{"compound": "α-cristobalite SiO2(101) with 4.9 single silanols per nm²", "system": "surface O atom (bonded to Si, and to Ti of the adsorbate; 0.3 Å below the adsorbate-free surface's top heavy atom) beside the adsorbed product of the step O-Ti(C5H5)(NMe2)2* + O3 → O-Ti(NMe2)2(C5H5O3)* (earlier: TiCp(NMe2)3 binds at O-H and loses NMe2 as HNMe2), coverage 0.61 per nm²", "method": "r2SCAN on r2SCAN+rVV10 geometries", "remark": "the product may have lower forms", "net Bader charge of the oxygen atom in the ground state [e]": -1.43, "QTAIM charge of O in the presence of the core hole, including the hole's charge [e]": -0.84}
{"compound": "cubic diamond (carbon)", "system": "S_C-S_C pair, q = -1, S = 1/2, approximate Cs symmetry", "method": "DD-PBE0 on HSE06 geometries", "spin population summed over all C atoms [electrons]": 0.70, "spin population summed over all S atoms [electrons]": 0.30}
{"compound": "α-quartz germania", "system": "V_Ge-Hf_Ge pair, charge 0, atom: O with 1 Ge at 1.72 Å and 1 Hf at 2.01 Å, 2.0 Å from the defect", "method": "HSE06 ΔSCF on r2SCAN geometries", "remark": "such values missed their lab check", "O 1s core-electron binding energy shift (ΔCEBE) relative to the pristine lattice [eV]": -1.22}
{"compound": "first intermediate in the aqueous cleavage of the Si-Ge bond of SiH(OH)2-GeH3 (a cluster model of SiGe) by F⁻ with NH4⁺", "system": "3 further explicit waters, etchant at 1 mol/L, its parts already together, associative path; at this point: adduct", "method": "B3LYP-D4/C-PCM", "Si–Ge distance to the leaving group [angstrom]": 2.408, "Si–F bond distance (new bond) [angstrom]": 1.832, "angle between the newly bound group and the leaving group at the reaction center [°]": 89}
{"compound": "In-Zn-O in the amorphous phase (In:Zn at. ratio 1:2)", "system": "nearest metal to an H on metal at an O vacancy holding two H (charge +2)", "method": "LAK on r2SCAN geometries", "remark": "such values missed their lab check; a learned potential made the glass", "mean absolute ⁶⁷Zn quadrupolar coupling constant C_Q over 6 sites where that atom is Zn [MHz]": 19.7, "minimum magnitude of the ⁶⁷Zn quadrupolar coupling constant C_Q over 6 sites where that atom is Zn [MHz]": 10.3, "unsigned ⁶⁷Zn QCC (C_Q), max. over 6 Zn sites [MHz]": 30.5, "1σ variation over 6 Zn sites in the unsigned ⁶⁷Zn NMR quadrupolar coupling C_Q [MHz]": 7.0}
{"compound": "amorphous multicomponent oxide with In, Ga and Zn cations in a mole ratio of 1:4:1", "system": "O atom (neighbours Ga at 1.90 Å (which has 4 O), Ga at 1.93 Å (5 O), Ga at 2.01 Å (5 O), Zn at 2.05 Å (4 O); 2.34 Å from the defect) at an O vacancy (charge 0; the missing O was bonded to 1 In, 1 Ga and 2 Zn; nearest metals Zn at 1.7 Å, In at 1.7 Å, Zn at 1.8 Å, Ga at 2.4 Å and Ga at 3.6 Å), 1 eV broadening, energies calibrated against the measured ZnO peak", "method": "r2SCAN with a full core hole", "remark": "such values missed their lab check; a learned potential made the glass", "onset energy of the oxygen K-edge NEXAFS spectrum at the 0.25 Mb level [eV]": 533.02, "O K-edge XAS centroid (528–548 eV) [eV]": 539.25, "O K-edge NEXAFS peak position (1st of 3) [eV]": 534.9, "hν at the 2nd of 3 O K-edge absorption maxima [eV]": 541.9, "energy of the 3rd of 3 peaks in the O K-edge XAS spectrum [eV]": 544.7}
{"compound": "O diffusion along the coincidence interface of Cu(001) with TiN(001)", "system": "13:9 coincidence cell, rotation angle 33.7°, TiN strained by 1.5% and 1.5%", "method": "DFT-PBEsol", "remark": "the same calculation in r2SCAN missed its lab check; an idealized interface", "activation energy for diffusion along [110] (including any defect formation energy) [eV]": 1.06, "activation energy for diffusion along [-110] (including any defect formation energy) [eV]": 1.06, "activation energy difference relative to bulk diffusion, along the easiest direction [eV]": 0.49, "activation energy of the triple product sδD_gb minus that of bulk diffusion (easiest direction) [eV]": -1.51}
{"compound": "In-Zn-O in the amorphous phase (In:Zn at. ratio 1:1)", "system": "In atom (with a share of the trapped electrons; neighbours O at 2.12, 2.19 and 2.29 Å; nearest metal Zn at 2.90 Å; 3.8 Å from the defect) at interstitial H (charge -1; as a hydroxyl; nearest metals Zn at 2.3 Å, Zn at 2.5 Å, In at 2.8 Å, Zn at 3.3 Å and In at 3.3 Å)", "method": "DFT-r2SCAN", "remark": "not checked against measurements; a learned potential made the glass; it may ionize in a larger cell; metals trap two of the electrons, and in HSE06 such forms are almost never as stable as charge +1; without the cell's charged background, about 0.2 eV higher per unit of positive charge; with the core hole its sign may differ", "In 1s BE shift (initial state only) vs. mean In BE of the defect-free film [eV]": 0.20, "initial-state In 1s core-level binding energy shift relative to the same atom in the defect-free structure [eV]": -0.24}